Task: estimate the N12 result for a (110) slab of Rh5CoAl4 in P4/mmm, #123 (4.2-Å-thick slab).
Answer: density of states N(E) averaged over approximately EF ± 0.2 eV 0.835 states/eV per atom, spin polarization near the Fermi level -29.35 % and maximum local spin moment 1.799 μ_B

Task: estimate the HSE06 result for a (100) slab of Mg4RhNi in I422, #97 (12.4-Å-thick slab) (remark: doubtful).
Answer: density of states N(E) averaged over approximately EF ± 0.2 eV 0.311 states/eV per atom

Q: What does PBEsol give for the (010) surface of AuZn5 in P21/m (16.0 Å film)?
A: The density of states N(E) averaged over approximately EF ± 0.2 eV is 0.284 states/eV per atom.

Task: estimate the HISS result for a (100) slab of Ti2Co2Cu in P4/mbm, #127 (10.0-Å-thick slab).
Answer: density of states N(E) averaged over approximately EF ± 0.2 eV 0.491 states/eV per atom

Task: estimate the HSE12s result for a (110) slab of CaYS2 in P4/mmm, #123 (11.0-Å-thick slab).
Answer: density of states N(E) averaged over approximately EF ± 0.2 eV 0.230 states/eV per atom

Task: estimate the r²SCAN result for a (100) film of ZrAu2 (about 7 Å thick, with Cu for the outermost Au).
Answer: density of states N(E) averaged over approximately EF ± 0.2 eV 0.488 states/eV per atom, spin polarization near the Fermi level 39.00 % and maximum local spin moment 0.594 μ_B

Task: estimate the HSE06 result for a (010) slab of Ba3Ge4 in Immm, #71 (7.5-Å-thick slab).
Answer: density of states N(E) averaged over approximately EF ± 0.2 eV 0.403 states/eV per atom

Task: estimate the r²SCAN result for a (101) slab of Y3Ru2Ni in P4/mmm, #123 (9.6-Å-thick slab).
Answer: density of states N(E) averaged over approximately EF ± 0.2 eV 0.626 states/eV per atom

Task: estimate the WC result for a (001) slab of Ti5In6 in Immm, #71 (19.8-Å-thick slab).
Answer: density of states N(E) averaged over approximately EF ± 0.2 eV 1.036 states/eV per atom

Q: What does HSE03 give for the (001) surface of CaPdAs2 in Cmcm (4.6 Å film)?
A: The density of states N(E) averaged over approximately EF ± 0.2 eV is 0.437 states/eV per atom.

Task: estimate the v2-sregTM result for a two-dimensional (2D) nanosheet of niobium disulfide (NbS2) in P-6m2, #187 (3L).
Answer: density of states N(E) averaged over approximately EF ± 0.2 eV 0.916 states/eV per atom

Q: What does PBEsol give for a (10-11) slab of Pt2Ag3 in R-3m, #166 (9.6-Å-thick slab)?
A: The density of states N(E) averaged over approximately EF ± 0.2 eV is 0.525 states/eV per atom.

Task: estimate the rev-vdW-DF2 result for a (100) thin film of BaCoNiP2 (~8 Å thick, outermost Ba replaced by Sr).
Answer: density of states N(E) averaged over approximately EF ± 0.2 eV 0.626 states/eV per atom

Q: What does r²SCAN+rVV10 give for the (010) surface of CoRhAs2 in P21/m (7.0 Å film) (remark: doubtful)?
A: The density of states N(E) averaged over approximately EF ± 0.2 eV is 0.619 states/eV per atom.

Task: estimate the PBEsol result for Ba2IrPdIn4 in Amm2, #38.
Answer: density of states N(E) averaged over approximately EF ± 0.2 eV 0.425 states/eV per atom, Voigt–Reuss–Hill shear modulus 24.98 GPa, aggregate Young's modulus Y (VRH) 64.28 GPa, Poisson's ratio from the Hill-averaged bulk and shear moduli 0.287, speed of sound (longitudinal, polycrystalline) 3.145 km s⁻¹ and transverse acoustic velocity vT in polycrystalline form 1.720 km s⁻¹

Task: estimate the PBEsol result for ordered Ge0.5Si0.5C in Ama2, #40.
Answer: density of states N(E) averaged over approximately EF ± 0.2 eV 0.258 states/eV per atom

Task: estimate the optB88-vdW result for a (110) slab of Mg8La in I4/mmm, #139 (20.3-Å-thick slab).
Answer: density of states N(E) averaged over approximately EF ± 0.2 eV 0.490 states/eV per atom

Q: What does optB88-vdW give for LaRhSi2 in P21/m?
A: The density of states N(E) averaged over approximately EF ± 0.2 eV is 0.649 states/eV per atom.

Task: estimate the PBEsol result for a (010) slab of VMoAs4 in Cm, #8 (8.2-Å-thick slab).
Answer: density of states N(E) averaged over approximately EF ± 0.2 eV 0.441 states/eV per atom

Q: What does WC give for a (010) slab of La2AgF8 in C2/m, #12 (16.9-Å-thick slab)?
A: The density of states N(E) averaged over approximately EF ± 0.2 eV is 0.432 states/eV per atom.

Task: estimate the r²SCAN result for a (11-20) slab of La3N2S in P-3m1, #164 (7.6-Å-thick slab).
Answer: density of states N(E) averaged over approximately EF ± 0.2 eV 0.491 states/eV per atom

Q: What does HSE06 give for a (100) slab of IrIn2 in I4/mcm, #140 (12.8-Å-thick slab)?
A: The density of states N(E) averaged over approximately EF ± 0.2 eV is 0.364 states/eV per atom.

Q: What does LDA give for a (11-20) slab of AuCrTe2 in R-3m, #166 (9.9-Å-thick slab)?
A: The density of states N(E) averaged over approximately EF ± 0.2 eV is 0.276 states/eV per atom, the spin polarization near the Fermi level is 69.04 % and the maximum local spin moment is 3.486 μ_B.

Q: What does BEEF-vdW give for a (110) slab of Rh4PtAl5 in P4/mmm, #123 (4.2-Å-thick slab)?
A: The density of states N(E) averaged over approximately EF ± 0.2 eV is 0.536 states/eV per atom.

Q: What does r²SCAN+rVV10 give for Mg6ZnIn2 in P-62m, #189?
A: The density of states N(E) averaged over approximately EF ± 0.2 eV is 0.413 states/eV per atom.

Task: estimate the LDA result for the (10-11) surface of YbHg2 in P6/mmm (10.6 Å film) (remark: doubtful).
Answer: density of states N(E) averaged over approximately EF ± 0.2 eV 0.707 states/eV per atom

Q: What does r²SCAN+rVV10 give for the (101) surface of VNi in P4/nmm (10.3 Å film)?
A: The density of states N(E) averaged over approximately EF ± 0.2 eV is 1.059 states/eV per atom.

Task: estimate the LDA result for a (100) slab of HfVGa in P4/nmm, #129 (5.5-Å-thick slab).
Answer: density of states N(E) averaged over approximately EF ± 0.2 eV 1.291 states/eV per atom

Task: estimate the r²SCAN result for a (11-20) slab of ZrAuCu in P-6m2, #187 (11.2-Å-thick slab).
Answer: density of states N(E) averaged over approximately EF ± 0.2 eV 0.881 states/eV per atom

Q: What does PBEsol give for the (0001) surface of Co3PtNi3 in P63/m (6.1 Å film)?
A: The density of states N(E) averaged over approximately EF ± 0.2 eV is 1.245 states/eV per atom, the spin polarization near the Fermi level is -77.33 % and the maximum local spin moment is 1.879 μ_B.

Task: estimate the HSE06 result for the (10-10) surface of Cu7Zn2 in P-62m (12.0 Å film).
Answer: density of states N(E) averaged over approximately EF ± 0.2 eV 0.236 states/eV per atom

Task: estimate the r²SCAN result for the (110) surface of IrRh4Al5 in P4/mmm (8.4 Å film).
Answer: density of states N(E) averaged over approximately EF ± 0.2 eV 0.385 states/eV per atom